Simulation summary

Crystal	Symmetry	Case	Functional	Remark	Result
monoclinic In₂Ga₃AlAs₆	No. 8	-	DFT-r2SCAN	-	cell length a 21.31 angstrom; unit-cell parameter b 4.095 angstrom; c-axis lattice parameter 6.752 angstrom; theoretical density 5.159 g/cm³; nearest-neighbor distance averaged over all atoms 2.481 angstrom; interaxial angle β in the conventional cell 90.04 °
germanium dioxide	-	(001)-oriented film, ~9 Å thick, outermost O replaced by S	optB88-vdW	-	calculated electronic band gap 0.00 eV
monoclinic CdSnSi₂O₆	No. 15	-	DFT-PBEsol	-	mean atomic volume 12.8 Å³/atom
orthorhombic ordered Sn₀.₁₂₅Ge₀.₈₇₅	No. 25	neutral tin vacancy (V_{Sn}), 32-atom cell, Sn-rich growth conditions	DFT-PBE	-	defect formation energy 2.18 eV
hexagonal TaNb₂N₃	No. 187	neutral tantalum vacancy (V_{Ta}), 24 atoms/cell	optB88-vdW	-	DOS near EF (about ±0.4 eV) 0.280 states/eV per atom
tetragonal LaSH(100)	No. 129	slab thickness = 16.3 Å	r2SCAN+SOC	doubtful: it includes the strain energy of another functional's geometry	γ_surf 1.03 J m-2
trigonal TaNbCN	No. 156	-	DFT-PBEsol	-	DOS near EF (about ±0.2 eV) 0.397 states/eV per atom; mean Fermi speed 4.625 10⁵ m/s; Hill shear modulus 173.4 GPa; Young's modulus (Voigt–Reuss–Hill average) 444.0 GPa; second-order elastic constant C11 611.1 GPa; second-order elastic constant C12 207.6 GPa
akimotoite (magnesium metasilicate)	-	(0001) slab, slab thickness = 9.1 Å	PBE0@PBE	-	electron affinity χ 0.64 eV
monoclinic Sn₃SiGe₂C₆	No. 8	-	SCAN	doubtful: it includes the strain energy of another functional's geometry	formation enthalpy 0.58 eV per atom
Sb₂SeTe₂	-	phosphorus substitutional on selenium (P_{Se}) in a sheet, 25% P doping	DFT-PBE	doubtful	M_tot per cell 0.150 Bohr magnetons; largest local magnetic moment (spin contribution) 0.009 Bohr magnetons
monoclinic ordered MoS₀.₇₅Se₁.₂₅	No. 6	-	DFT (LDA)	-	mean atomic volume 18.9 Å³/atom
CuAu-ordered InGaSb2	P-4m2	-	PET-MAD-S 1.6+D3(BJ) (machine-learned potential)	-	mean atomic volume 31.4 Å³/atom